Computed values

When the tin-nickel pair (Sn_{Si}–Niᵢ) in Si (silicon) (charge state +1, total spin 1/2, point group approx. Cs) is calculated with PBEsol on HSE06 geometries (remark: sensitive to the k-mesh), the net spin on all the Ni atoms is 0.09 electrons, the net spin on all the Si atoms is 0.86 electrons and the net spin on all the Sn atoms is 0.05 electrons.